Calculated properties

Formula  Symmetry  Case  Functional  Electron affinity [eV]
MgBe2As2 (11-20) surface  P-3m1  15.1-Å-thick slab  r²SCAN  3.56